First-principles data

At the LDA level, hexagonal WNbSe4 (#187) (remark: doubtful: it includes the strain energy of another functional's geometry) shows a formation energy of -0.7 eV/atom.